Calculations on Sc2SnSe4 [Fd-3m, cubic] with hybrid DFT (HSE06) yield a calculated smallest valence-to-conduction band gap at the same k-point of 1.392 eV.